First-principles data

| crystal | symmetry | case | theory | remark | result |
|---|---|---|---|---|---|
| AgCo | #166 | under 2 GPa | DFT-PBEsol | doubtful | magnetocrystalline anisotropy energy (positive for an easy axis) -0.099 meV per atom; uniaxial magnetocrystalline anisotropy constant K<sub>u</sub> (positive for easy axis) -1.174 MJ/m³ |
| Fe2WCSn | P4/mmm | - | DFT (LDA) | doubtful | magnetocrystalline anisotropy energy (positive for an easy axis) 0.031 meV per atom; uniaxial magnetocrystalline anisotropy constant K<sub>u</sub> (positive for easy axis) 0.409 MJ/m³; orbital moment m<sub>orb</sub> of the most strongly magnetic element 0.069 Bohr magnetons |
| CoNiPt<sub>6</sub> | #123 | - | DFT-PBEsol | doubtful | magnetocrystalline anisotropy energy (positive for an easy axis) 0.006 meV per atom; uniaxial magnetocrystalline anisotropy constant K<sub>u</sub> (positive for easy axis) 0.072 MJ/m³ |
| FePt2Zn | P4/mmm | +1.2% biaxial strain in the (001) plane | SOGGA | doubtful | magnetocrystalline anisotropy energy (positive for an easy axis) -0.020 meV per atom; uniaxial magnetocrystalline anisotropy constant K<sub>u</sub> (positive for easy axis) -0.235 MJ/m³ |
| CoPt2Cu3 | Pmmm | +1.5% biaxial strain in the (001) plane, other dimensions held | DFT-PBEsol | doubtful | magnetocrystalline anisotropy energy (positive for an easy axis) 0.007 meV per atom; uniaxial magnetocrystalline anisotropy constant K<sub>u</sub> (positive for easy axis) 0.086 MJ/m³ |
| MnFe2In3 | P4/mmm | - | DFT-PBEsol | not the ground state; doubtful | magnetocrystalline anisotropy energy (positive for an easy axis) -0.170 meV per atom; uniaxial magnetocrystalline anisotropy constant K<sub>u</sub> (positive for easy axis) -1.701 MJ/m³ |
| CrFe<sub>2</sub>Ta<sub>4</sub>Ti | #123 | lattice fixed to that of Ta<sub>4</sub>TiNbFe<sub>2</sub> | DFT-PBEsol | doubtful | magnetocrystalline anisotropy energy (positive for an easy axis) -0.020 meV per atom; uniaxial magnetocrystalline anisotropy constant K<sub>u</sub> (positive for easy axis) -0.206 MJ/m³ |
| Au<sub>2</sub>Cr | #139 | - | DFT-PBEsol | doubtful | magnetocrystalline anisotropy energy (positive for an easy axis) 0.093 meV per atom |